{"compound": "amorphous In-Ga-Zn oxide (In:Ga:Zn = 1:2:1)", "system": "O atom (bonded to 3 Ga and 1 Zn; 3.02 Å from the defect) at interstitial H (charge -1; as H on metal; nearest metals Ga at 1.6 Å, Zn at 2.1 Å, In at 2.8 Å, Zn at 3.0 Å and Zn at 3.2 Å)", "method": "LAK on r²SCAN geometries", "remark": "such values missed their lab check; a learned potential made the glass; usually not the lowest form at this charge", "¹⁷O C_Q [MHz]": 3.71}
{"compound": "amorphous In-Ga-Zn oxide (In:Ga:Zn = 2:3:1)", "system": "O atom (bonded to 1 In, 1 Ga and 2 Zn; 3.69 Å from the defect) at an O vacancy holding one H (charge -1; as H on metal; the missing O was bonded to 1 In, 2 Ga and 1 Zn; nearest metals Zn at 1.6 Å, Ga at 2.0 Å, Ga at 2.1 Å, In at 2.5 Å and Ga at 2.9 Å)", "method": "LAK on r²SCAN geometries", "remark": "such values missed their lab check; a learned potential made the glass; it may ionize in a larger cell; metals trap two of the electrons, and in HSE06 such forms are almost never as stable as charge +1", "¹⁷O C_Q [MHz]": -3.71}
{"compound": "a-InGaO (In:Ga = 1:5)", "system": "O atom (bonded to 3 Ga; 2.77 Å from the defect) at interstitial H (charge +1; as a hydroxyl; nearest metals Ga at 2.3 Å, Ga at 2.5 Å, Ga at 2.5 Å, Ga at 2.7 Å and Ga at 3.2 Å)", "method": "LAK on r²SCAN geometries", "remark": "such values missed their lab check; a learned potential made the glass", "¹⁷O C_Q [MHz]": 4.85}
{"compound": "a-InGaO (In:Ga = 1:1)", "system": "O atom (bonded to 3 Ga; 2.74 Å from the defect) at interstitial H (charge -1; as H on metal; nearest metals Ga at 1.5 Å, Ga at 2.6 Å, Ga at 2.9 Å, In at 2.9 Å and Ga at 3.0 Å)", "method": "LAK on r²SCAN geometries", "remark": "such values missed their lab check; a learned potential made the glass; usually not the lowest form at this charge; includes a lasting rearrangement of the glass", "¹⁷O C_Q [MHz]": 4.07}
{"compound": "a-InGaZnO4 (cooling rate 3 K/ps)", "system": "O atom (bonded to 1 In, 1 Ga and 1 Zn; 2.12 Å from the defect) at an O vacancy (charge +2; the missing O was bonded to 1 Ga and 2 Zn; nearest metals Zn at 2.1 Å, Ga at 2.1 Å, Zn at 2.9 Å, In at 2.9 Å and Ga at 3.1 Å)", "method": "r2SCAN meta-GGA", "remark": "such values missed their lab check; a learned potential made the glass; includes a lasting rearrangement of the glass", "¹⁷O C_Q [MHz]": 4.27, "asymmetry ηQ of the quadrupole coupling tensor": 0.64}
{"compound": "a-GaZnO (Ga:Zn = 1:5)", "system": "O atom (bonded to 1 Ga and 2 Zn; to 1 Ga and 3 Zn without the defect; 2.85 Å from the defect) at an O vacancy holding two H (charge 0; as two H on metals; the missing O was bonded to 1 Ga and 3 Zn; nearest metals Ga at 1.8 Å, Zn at 2.0 Å, Zn at 2.7 Å, Zn at 2.8 Å and Zn at 3.1 Å)", "method": "r2SCAN meta-GGA", "remark": "such values missed their lab check; a learned potential made the glass", "¹⁷O C_Q [MHz]": 2.89, "asymmetry ηQ of the quadrupole coupling tensor": 0.30}
{"compound": "a-InGaO (In:Ga = 2:1)", "system": "O atom (bonded to 3 In and 1 Ga; to 2 In and 1 Ga without the defect; 3.56 Å from the defect) at interstitial H (charge -1; as a hydroxyl; nearest metals Ga at 2.5 Å, In at 2.7 Å, In at 2.8 Å, In at 3.0 Å and In at 3.1 Å)", "method": "HSE06 on r²SCAN geometries", "remark": "such values missed their lab check; a learned potential made the glass; it may ionize in a larger cell; metals trap two of the electrons, and in HSE06 such forms are almost never as stable as charge +1; includes a lasting rearrangement of the glass", "¹⁷O C_Q [MHz]": 3.11}
{"compound": "amorphous mixed oxide of indium, gallium and zinc in the atomic proportions 4:1:1", "system": "O atom (bonded to 2 In, 1 Ga and 1 Zn at 1.82 to 2.30 Å), quenched structure 6, no defects", "method": "LAK on r²SCAN geometries", "remark": "such values missed their lab check; a learned potential made the glass", "¹⁷O C_Q [MHz]": -1.79}
{"compound": "a-GaZnO (Ga:Zn = 1:1)", "system": "O atom (bonded to 2 Ga and 2 Zn; to 1 Ga and 2 Zn without the defect; 2.93 Å from the defect) at an O vacancy (charge 0; the missing O was bonded to 3 Ga; nearest metals Ga at 1.6 Å, Ga at 1.7 Å, Ga at 2.4 Å, Zn at 3.0 Å and Zn at 3.4 Å)", "method": "HSE06 on r²SCAN geometries", "remark": "such values missed their lab check; a learned potential made the glass", "¹⁷O C_Q [MHz]": -2.05}
{"compound": "amorphous mixed oxide of indium, gallium and zinc in the atomic proportions 3:1:1", "system": "O atom (bonded to 1 In and 2 Zn; 2.95 Å from the defect) at an O vacancy with one H 2.7 Å away (charge -1; as H on metal; the missing O was bonded to 2 In and 1 Ga; the metals nearest to the vacant site are In at 1.5 Å, Ga at 1.7 Å, In at 2.9 Å, Zn at 3.2 Å and In at 3.3 Å)", "method": "r2SCAN meta-GGA", "remark": "such values missed their lab check; a learned potential made the glass; metals trap two of the electrons, and in HSE06 such forms are almost never as stable as charge +1; includes a lasting rearrangement of the glass", "¹⁷O C_Q [MHz]": 5.52, "asymmetry ηQ of the quadrupole coupling tensor": 0.41}
{"compound": "a-InGaO (In:Ga = 1:2)", "system": "O atom (bonded to 3 Ga; 3.65 Å from the defect) at interstitial H (charge -1; as a hydroxyl; nearest metals Ga at 2.5 Å, Ga at 2.6 Å, In at 2.7 Å, In at 3.2 Å and Ga at 3.2 Å)", "method": "r2SCAN meta-GGA", "remark": "such values missed their lab check; a learned potential made the glass; metals trap two of the electrons, and in HSE06 such forms are almost never as stable as charge +1", "¹⁷O C_Q [MHz]": 4.84, "asymmetry ηQ of the quadrupole coupling tensor": 0.69}
{"compound": "amorphous In-Ga-Zn oxide (In:Ga:Zn = 1:1:2)", "system": "O atom (bonded to 1 In, 1 Ga and 1 Zn; 3.65 Å from the defect) at an O vacancy (charge +2; the missing O was bonded to 2 In and 1 Ga; nearest metals In at 2.3 Å, In at 2.3 Å, Ga at 3.2 Å, Ga at 3.3 Å and Ga at 3.3 Å)", "method": "r2SCAN meta-GGA", "remark": "such values missed their lab check; a learned potential made the glass; includes a lasting rearrangement of the glass", "¹⁷O C_Q [MHz]": 3.85, "asymmetry ηQ of the quadrupole coupling tensor": 0.37}
{"compound": "a-GaZnO (Ga:Zn = 5:1)", "system": "O atom (bonded to 2 Ga and 1 Zn; 2.86 Å from the defect) at an O vacancy holding one H (charge +1; as H on metal; the missing O was bonded to 3 Ga; nearest metals Ga at 1.9 Å, Ga at 2.0 Å, Ga at 2.1 Å, Ga at 3.0 Å and Ga at 3.5 Å)", "method": "r2SCAN meta-GGA", "remark": "such values missed their lab check; a learned potential made the glass", "¹⁷O C_Q [MHz]": 5.85, "asymmetry ηQ of the quadrupole coupling tensor": 0.42}
{"compound": "amorphous mixed oxide of indium, gallium and zinc in the atomic proportions 1:1:4", "system": "O atom (bonded to 1 Ga and 3 Zn; 3.05 Å from the defect) at an O vacancy holding one H (charge +1; as H on metal; the missing O was bonded to 1 In and 3 Zn; nearest metals Zn at 1.8 Å, Zn at 1.8 Å, Zn at 2.0 Å, In at 2.4 Å and Ga at 3.6 Å)", "method": "r2SCAN meta-GGA", "remark": "such values missed their lab check; a learned potential made the glass", "¹⁷O C_Q [MHz]": -2.33, "asymmetry ηQ of the quadrupole coupling tensor": 0.78}
{"compound": "a-InGaO (In:Ga = 3:1)", "system": "O atom (bonded to 2 In and 1 Ga at 1.85 to 2.11 Å), quenched structure 8, no defects", "method": "r²SCAN with semicore states", "remark": "such values missed their lab check; a learned potential made the glass", "¹⁷O C_Q [MHz]": 5.75}
{"compound": "amorphous In-Ga-Zn oxide (In:Ga:Zn = 2:1:3)", "system": "O atom (bonded to 1 In and 2 Zn; 2.81 Å from the defect) at interstitial H (charge -1; as a hydroxyl; nearest metals Zn at 2.2 Å, In at 2.4 Å, In at 2.6 Å, Zn at 2.7 Å and Zn at 2.8 Å)", "method": "r2SCAN meta-GGA", "remark": "such values missed their lab check; a learned potential made the glass; it may ionize in a larger cell; metals trap two of the electrons, and in HSE06 such forms are almost never as stable as charge +1", "¹⁷O C_Q [MHz]": 4.03, "asymmetry ηQ of the quadrupole coupling tensor": 0.59}